DFT results

At the PBEsol ΔSCF on r2SCAN+rVV10 geometries level, an N atom (bonded to C and Ta) of intact adsorbed Ta(NtBu)(NEt2)3 on pristine (001) facet of C54-type TiSi2 (coverage = 0.64/nm2) (remark: its lab check passed, but had no case like this; the thin slab distorts; the surface is metastable, as it has a lower form; partly dissociated, with a bond stretched by over 18%; at best metastable, as a reacted form is lower; a bond of the surface opens) shows a N 1s core-level binding energy (CLBE, Fermi-level reference, aligned to one measured peak) of 397.12 eV.